Compound; Space group; System; Method; Result
ZnSb2Te4; Fd-3m; -; HSEsol; computed band gap Eg 0.0 eV
NiSc2O5; C2/m; -; r2SCAN+U; volume 11 Å3/atom
Nb5Fe3; I4/mcm; -; r2SCAN; "volumetric mass density 8.33 g cm⁻³; cohesion energy 5.64 eV atom⁻¹; DOS at the Fermi level 0.945 per eV per atom"
Cs2AuBi; Cmcm; -; HSE06; "computed minimum direct energy gap 1.34 eV; computed Eg^SOC 1.36 eV"
Al4Ge3; Amm2; -; r2SCAN; volume 19 Å3/atom
Ca3TiO5; C2/m; spin-unpolarized; r2SCAN; formation enthalpy -3.1 eV atom⁻¹
Ta4NiH5; Pbcm; -; r2SCAN; volume 9 Å3/atom
Ag2PtZrO5; C2/m; -; r2SCAN; formation enthalpy -1.4 eV atom⁻¹
LuBi2Pa3O12(010) surface; C2/m; -; r2SCAN; surface energy per unit area 0.9 J/m^2
Ag2ZnSn; P4/mmm; (001) surface; r2SCAN+rVV10; surface energy per unit area 0.5 J/m^2
Ni4AlPSe4; P6_3mc; -; r2SCAN+rVV10; formation enthalpy -0.5 eV atom⁻¹
CaPm2TlN(110) surface; P4/mmm; -; r2SCAN+rVV10; work function Φ 2.3 eV
Cu2Ti2O5; Cm; -; r2SCAN; "volumetric mass density 4.45 g cm⁻³; energy above the convex hull of competing phases 94 meV atom⁻¹; cohesion energy 5.78 eV atom⁻¹"
LiGa6As9; F-43m; -; r2SCAN; "volumetric mass density 4.99 g cm⁻³; energy above the convex hull of competing phases 113 meV atom⁻¹; cohesion energy 3.08 eV atom⁻¹; DOS at the Fermi level 0.20 per eV per atom"
Cu2Ge2O5; Pnma; -; r2SCAN; computed minimum direct energy gap 1.38 eV
CaFeIn; I4/mmm; -; r2SCAN; "volumetric mass density 5.18 g cm⁻³; energy above the convex hull of competing phases 356 meV atom⁻¹; cohesion energy 3.08 eV atom⁻¹; DOS at the Fermi level 0.49 per eV per atom"